DFT results

## orthorhombic Co₅Mn₃ (space group Pmm2, orthorhombic)
PBEsol results
remark: doubtful
ρ: 9.381 g/cm³
mean nearest-neighbour (NN) spacing: 2.404 Å
a: 2.443 Å
cell length b: 3.905 Å
lattice parameter c: 8.526 Å
average distance from Co to its 12 nearest neighbors: 2.433 Å

## tetragonal CoMg₂MnN₂Ni₄ (space group I4/mmm, tetragonal)
r2SCAN results
remark: not the ground state
ρ: 6.323 g/cm³
mean nearest-neighbour (NN) spacing: 2.062 Å
a: 5.424 Å
lattice parameter c: 7.592 Å
average distance from Co to its 2 nearest neighbors: 1.878 Å
average distance from Mn to its 2 nearest neighbors: 1.918 Å

## Ti4Co3NiSi4 (space group Pm)
r2SCAN results
ρ: 5.812 g/cm³
mean nearest-neighbour (NN) spacing: 2.377 Å
a: 6.113 Å
cell length b: 3.670 Å
lattice parameter c: 6.868 Å
angle between the a and c axes of the conventional cell: 90.38 deg

## orthorhombic Ba₂MnSi₃ (space group Fmmm, orthorhombic)
r2SCAN results
ρ: 4.298 g/cm³
mean nearest-neighbour (NN) spacing: 2.788 Å
a: 8.512 Å
cell length b: 10.18 Å
lattice parameter c: 14.77 Å
average distance from Mn to its 3 nearest neighbors: 2.503 Å